DFT results

Pd3MnTi4 (P4/mmm, #123) was studied in LDA (VWN), where its mean density of states in a window of roughly ±0.2 eV centred on E_F equals 1.089 states/eV per atom.
Ru4HfGe3 (Pmmm, #47) was studied in PBEsol+SOC, where its mean density of states in a window of roughly ±0.2 eV centred on E_F equals 0.211 states/eV per atom.
Within v2-sregTM, Ga5NiMn4 (P4/mmm, #123) is found to have a mean density of states in a window of roughly ±0.2 eV centred on E_F of 0.450 states/eV per atom, a spin polarisation in the vicinity of the Fermi level of -20.35 % and a maximum site-projected spin moment of 2.670 Bohr magnetons.
PbAgLa2 (Fm-3m, #225) was studied in PBEsol, where its mean density of states in a window of roughly ±0.2 eV centred on E_F equals 1.045 states/eV per atom, its average Fermi velocity equals 2.375 10⁵ m/s, its VRH shear modulus G equals 14.21 GPa, its E_VRH equals 39.32 GPa, its C11 equals 66.07 GPa and its C12 equals 51.72 GPa.
TaMnNi5Rh (Pmmm) (+1.6% uniaxial strain along [010]) was studied in LDA, where its mean density of states in a window of roughly ±0.2 eV centred on E_F equals 0.781 states/eV per atom, its spin polarisation in the vicinity of the Fermi level equals 12.08 % and its maximum site-projected spin moment equals 3.208 Bohr magnetons.
Within PBEsol, GaPt2Pu2 (P4/mbm, #127) (remark: not the ground state) is found to have a mean density of states in a window of roughly ±0.2 eV centred on E_F of 3.021 states/eV per atom, a spin polarisation in the vicinity of the Fermi level of 78.50 % and a maximum site-projected spin moment of 4.628 Bohr magnetons.
Within SCAN+rVV10, V3Co (Pm-3n) (remark: doubtful: the average over energy may be far from the value at the Fermi level itself, and can even change the other way) is found to have a mean density of states in a window of roughly ±0.2 eV centred on E_F of 0.625 states/eV per atom.
Eu2STe (P4/mmm, #123) (+1% axial strain in the [100] direction) was studied in PBEsol (remark: doubtful: the average over energy may be far from the value at the Fermi level itself, and can even change the other way), where its mean density of states in a window of roughly ±0.2 eV centred on E_F equals 2.123 states/eV per atom.
BiSnAu (I4mm, #107) (in the AgSnBi lattice) was studied in rev-vdW-DF2 (remark: doubtful), where its mean density of states in a window of roughly ±0.2 eV centred on E_F equals 0.465 states/eV per atom and its average Fermi velocity equals 7.993 10⁵ m/s.
Al2Cu4Ru (I4mm, #107) was studied in PBEsol, where its mean density of states in a window of roughly ±0.2 eV centred on E_F equals 0.759 states/eV per atom.
SnCo7 (Fm-3m, #225) was studied in r2SCAN (remark: doubtful), where its mean density of states in a window of roughly ±0.2 eV centred on E_F equals 0.655 states/eV per atom.
PtCo7 (Fmm2, #42) (in the Ru7Pt lattice) was studied in LAK, where its mean density of states in a window of roughly ±0.2 eV centred on E_F equals 0.788 states/eV per atom, its spin polarisation in the vicinity of the Fermi level equals -68.63 % and its maximum site-projected spin moment equals 2.153 Bohr magnetons.
Within PBEsol, Cu4S3Se (P-4m2, #115) is found to have a mean density of states in a window of roughly ±0.2 eV centred on E_F of 0.787 states/eV per atom, a VRH shear modulus G of 14.32 GPa, an E_VRH of 40.87 GPa, a C11 of 117.1 GPa, a C12 of 74.20 GPa and a C13 of 88.41 GPa.
VNiSrBaO6 (F-43m, #216) was studied in HSE06, where its mean density of states in a window of roughly ±0.2 eV centred on E_F equals 0.093 states/eV per atom, its spin polarisation in the vicinity of the Fermi level equals 100 % and its maximum site-projected spin moment equals 1.270 Bohr magnetons.
Co2Ca2N3 (C2/m, #12) (at a pressure of 5 GPa) was studied in MVS, where its mean density of states in a window of roughly ±0.2 eV centred on E_F equals 0.493 states/eV per atom, its spin polarisation in the vicinity of the Fermi level equals 1.08 % and its maximum site-projected spin moment equals 1.799 Bohr magnetons.
Within r2SCAN+rVV10, Sn2AgNi3Sb (Cm, #8) ((100)-plane biaxial strain: +1.5%) is found to have a mean density of states in a window of roughly ±0.2 eV centred on E_F of 0.416 states/eV per atom, a total energy per atom referenced to zero strain of 3.740 meV per atom and a ⟨σ_∥⟩ (tension positive) of 2.318 GPa.
Within r2SCAN+D3(BJ), Cu2V2Se3S3 (Pm) (+1.5% uniaxial strain along [001], other dimensions held) is found to have a mean density of states in a window of roughly ±0.2 eV centred on E_F of 0.542 states/eV per atom, a total energy per atom referenced to zero strain of 0.935 meV per atom and an applied uniaxial stress (σ > 0 for tension) of 1.346 GPa.
ZrTaN2 (Pmma) (on the lattice of TaNbN2) was studied in HSEsol+SOC, where its mean density of states in a window of roughly ±0.2 eV centred on E_F equals 0.259 states/eV per atom.
Within r2SCAN, TaAg (P4/mmm) is found to have a mean density of states in a window of roughly ±0.2 eV centred on E_F of 0.818 states/eV per atom and an average Fermi velocity of 5.662 10⁵ m/s.
Within r2SCAN+rVV10, VTiS2Se2 (P-3m1, #164) is found to have a mean density of states in a window of roughly ±0.2 eV centred on E_F of 0.343 states/eV per atom, a spin polarisation in the vicinity of the Fermi level of 52.56 %, a VRH shear modulus G of 25.75 GPa, an E_VRH of 63.52 GPa, a C11 of 123.8 GPa and a C12 of 39.73 GPa.
Al3CoY3Si2 (P-62m, #189) ([0001], [1-100] shear strain component = +1.5%) was studied in rVV10, where its mean density of states in a window of roughly ±0.2 eV centred on E_F equals 0.294 states/eV per atom, its total energy per atom referenced to zero strain equals 1.295 meV per atom and its stress in shear equals 1.458 GPa.
Within PBEsol, GaFeY (P4/nmm, #129) ((110)-plane biaxial strain: -1%) is found to have a mean density of states in a window of roughly ±0.2 eV centred on E_F of 0.795 states/eV per atom, a total energy per atom referenced to zero strain of 2.397 meV per atom and a ⟨σ_∥⟩ (tension positive) of -1.962 GPa.
Ni3Ti (I4/mmm, #139) was studied in OFR2, where its mean density of states in a window of roughly ±0.2 eV centred on E_F equals 0.784 states/eV per atom and its average Fermi velocity equals 2.222 10⁵ m/s.
Within rev-vdW-DF2, Ca2La2Pd2CuAg (Cm) (at 1.5 GPa) is found to have a mean density of states in a window of roughly ±0.2 eV centred on E_F of 0.679 states/eV per atom.